Computed values

| Formula | System | Functional | Remark | Strain energy E_strain relative to the zero-stress cell [meV per formula unit] | Mean of the two in-plane principal stresses (tension taken as positive) [GPa] |
|---|---|---|---|---|---|
| LaLuO₃ with the perovskite structure | (111) film at 0% biaxial strain, space group Pnma | DFT (PBEsol) | not checked against measurements | 9.8 | -1.5 |
| GdScO₃ with the perovskite structure | (111) film at -2% biaxial strain, space group P21/c | DFT (PBEsol) | not checked against measurements | 39.2 | -4.2 |
| Ruddlesden–Popper (RP) compound Ba₄Hf₃O₁₀ | (001) film at 0% biaxial strain, space group I4/mmm | DFT-LDA | not checked against measurements; its symmetry isn't settled | 0.0 | 0.0 |
| Ruddlesden-Popper Sr4Hf3O10 | (001) film at 0% biaxial strain, space group P21/c | DFT-LDA | not checked against measurements; the Ruddlesden-Popper cell can't hold tilts that may lower it | 0.2 | 0.0 |
| NaTaO₃ with the perovskite structure | (111) film at +2% biaxial strain, space group P21/c | r²SCAN+rVV10 | not checked against measurements | 35.4 | 5.2 |